Al3ZnNb2(10-10) slab (P6_3/mmc), 8.9 Å film
functional: hybrid DFT (HSE06)
WF: 4.23 eV

Al3Cu2Rh (P-3m1)
functional: PET-OMat-S (machine-learned potential)
Voigt–Reuss–Hill shear modulus: 52.42 GPa
modulus of elasticity (Hill average): 139.9 GPa
C11: 235.2 GPa
C12: 110.0 GPa
C13: 78.01 GPa
C33: 266.2 GPa

NbTaCuSb3 (I2_12_12_1)
functional: mBEEF
V/N: 19.1 Å3/atom

Sn4Au3(100) slab (C2/m), 11.3 Å film
functional: vdW-DF3-opt2
remark: doubtful: it includes the strain energy of another functional's geometry
specific surface energy: 0.81 J m⁻²

NiPd2Co6 (C2/m)
functional: DFT (r2SCAN)
calculated energy gap: 0.00 eV

FeCoNi3 (Cmcm)
functional: HISS
magnetic moment per atom: 1.41 μ_B/atom

Pt6Ca2Si3 (P31m), arsenic-for-silicon substitution, 1 in 9
functional: DFT (r2SCAN)
a: 7.316 Å
unit-cell parameter c: 4.191 Å
average distance from the impurity site to the 5 nearest atoms: 2.507 Å
lattice volume change on a per-atom basis: 0.676 %

Ca2IrRhZn4 (Amm2)
functional: hybrid DFT (HSE06)
formation energy: -0.41 eV atom⁻¹

Si2CN4 (Pc)
functional: SCAN
calculated largest energy gap near the Fermi level: 4.960 eV
calculated E_LUMO − E_HOMO: 4.960 eV

SrRuGa, (101) film, about 8 Å thick (on the ordered crystal's own axes), with Sn for the outermost Ga
functional: DFT (LDA)
density of states N(E) averaged over approximately EF ± 0.2 eV: 0.969 states/eV per atom

In9Rh2 (P2_1/c)
functional: DFT (r2SCAN)
a: 7.009 Å
lattice parameter b: 7.061 Å
unit-cell parameter c: 9.753 Å

Ag3Cu2Rh4 (Immm)
functional: r2SCAN+rVV10
density of states N(E) averaged over approximately EF ± 0.4 eV: 1.145 states/eV per atom

CrSc2C2 (C2/m)
functional: DFT (r2SCAN)
V/N: 13.4 Å3/atom

BSiGeP (P-4)
functional: DFT (PBEsol)
remark: doubtful: the gap is so narrow that the bands may be inverted
directionally averaged hole effective mass (harmonic mean): 0.255 m_e

AgTeSe4 (P2/c)
functional: DFT (PBEsol)
a: 4.882 Å
lattice parameter b: 7.855 Å
unit-cell parameter c: 8.788 Å
mass per unit volume: 5.777 g/cc
average nearest-neighbour interatomic distance: 2.535 Å
∠(a, c) of the conventional cell: 109.8 degrees

RuNi2CaO6 (R3)
functional: hybrid DFT (HSE06)
max. atomic spin moment ms: 1.829 μB

Bi2Au4LaBa9 (P1), close pair
functional: r2SCAN+SOC
remark: doubtful: it includes the strain energy of another functional's geometry
energy change ΔE on forming the pair from isolated defects: -0.309 eV

Zn3MgO4 (P2_1/m), nitrogen-for-oxygen substitution (next to 3 Mg and 3 Zn), 1 in 16
functional: DFT (r2SCAN)
a: 5.202 Å
lattice parameter b: 3.011 Å
unit-cell parameter c: 10.01 Å
average distance from the impurity site to the 6 nearest atoms: 2.118 Å
lattice volume change on a per-atom basis: 0.428 %

B1 strontium sulphide
functional: DFT (LDA)
remark: doubtful: it includes the strain energy of another functional's geometry
formation energy: -2.30 eV atom⁻¹
experimental value: formation enthalpy -2.448 eV/atom (298 K)

Cu2Sb2S5 (C2/m), two-dimensional crystal, 1 layer
functional: r2SCAN+D3(BJ)-ATM+SOC
cleavage energy: 0.29 J m⁻²

L12 FePd3 (Pm-3m)
functional: DFT (r2SCAN)
V/N: 14.4 Å3/atom

Hg3SeTe2 (P3m1), neutral mercury-on-selenium antisite defect (site 2 of 2), 36-atom cell
functional: DFT (r2SCAN)
average nearest-neighbor outward relaxation at the defect site: 0.198 Å
largest displacement of a host atom: 0.493 Å

Ge5Si5C2 (P1), neutral germanium vacancy (site 2 of 5), 48-atom cell
functional: DFT (r2SCAN)
average nearest-neighbor outward relaxation at the defect site: -0.201 Å
largest displacement of a host atom: 0.699 Å

AgNiMg2 (P4/mmm), gold-for-silver substitution, 1 in 8
functional: DFT (LDA)
density of states N(E) averaged over approximately EF ± 0.4 eV: 0.413 states/eV per atom